GGA-PBEsol predicts that Zr3GeO8 in P-43m, no. 215 has a shear modulus (Hill average) of 97.25 GPa, a Young's modulus (Hill average) of 256.2 GPa, a Poisson's ratio (Hill average) of 0.317, a longitudinal speed of sound in a polycrystal of 7.705 km/s and a transverse speed of sound in a polycrystal of 3.987 km/s. LDA gives ZrN in P6_3/mmc, no. 194 (ε_biax = -1.5% in the (0001) plane, all other strains zero) (remark: doubtful) a mean Fermi velocity of 4.743 10⁵ m/s. LDA predicts that Mo3ReS8 in Imm2, no. 44 (uniaxially strained by -2.4% along [100]) has a density of states within about 0.4 eV of the Fermi level of 0.214 states/eV per atom, an energy relative to the unstrained cell of 6.435 meV/atom and a uniaxial stress, positive in tension of -5.488 GPa. PBE+U gives SrMn3Sn4O12 in Im-3 a net moment of 0.25 μB/atom. r2SCAN+D3(BJ) gives In2TeSe in R3m, no. 160 an energy of formation of -0.54 eV/atom. GGA-PBE predicts that LuScTa2O8 in P2, no. 3 (-1.6% (001) biaxial strain) has a lattice constant a of 4.841 Å, a lattice constant b of 5.683 Å, a lattice constant c of 5.272 Å, a density of 8.135 g/cm³, a mean distance to the nearest neighbour of 1.971 Å and a shortest distance from O to its first shell of neighbours of 1.898 Å. GGA-PBE gives Ta2Mo2Se5Te3 in P3m1, no. 156 a largest spin moment on one atom of 0.000 μB. EAM (force field) gives purple plague (AuAl2) in Fm-3m, no. 225 (under uniaxial strain of +1% in the [111] direction, other dimensions fixed) (remark: without LO-TO splitting) a top optical phonon of 191 cm-1.